Computed values

Within r2SCANh, strontium orthogermanate (P2₁/c, monoclinic) is found to have a V/N of 14.8 Å³/atom. The (011) surface of Pr₂Co₂Al intermetallic (Immm, orthorhombic) was studied in r²SCAN, where its workfunction equals 2.62 eV.